Calculated properties

formula, symmetry, system, functional, IP [eV]
Hg₃STe₂, "I4̄m2, tetragonal", "(100)-oriented surface, 6.7 Å film", DFT-r2SCAN, 5.17